{"formula": "unsaturated Ga bond with As_2O back-bonds near the interface of Al₂O₃ on cation-terminated In₀.₅Ga₀.₅As(001)", "case": "0.5 Å into the In0.5Ga0.5As from interface 1, the upper cation-terminated (001) face of In0.5Ga0.5As against Al2O3, total charge 0, reaction: Ga-H + H′2 → Ga-H′ + HH′", "xc": "r2SCAN", "remark": "one path at one site in one model; not checked against measurements", "forward barrier [eV]": 1.33, "reverse barrier [eV]": 1.32, "reaction energy (final less initial state) [eV]": 0.02}
{"formula": "a-InGaZnO (In:Ga:Zn = 5:1:6)", "case": "O atom (neighbours Zn at 2.00 Å (which has 4 O), In at 2.09 Å (4 O), Zn at 2.11 Å (4 O), In at 2.30 Å (6 O); 2.69 Å from the defect) at an O vacancy (charge +2; the missing O was bonded to 2 In and 2 Zn; nearest metals Zn at 2.1 Å, In at 2.2 Å, In at 2.3 Å, Zn at 2.4 Å and Zn at 3.2 Å), 1 eV smearing, energy calibration from the experimental ZnO peak position", "xc": "LAK with a full core hole on r2SCAN geometries", "remark": "such values missed their lab check; a learned potential made the glass", "onset of the O K-edge absorption (where the cross-section reaches 0.25 Mb) [eV]": 531.41, "centroid of the O K-edge absorption (over 528 to 548 eV) [eV]": 538.16, "peak energy of the O K-edge absorption (the only peak) [eV]": 533.9}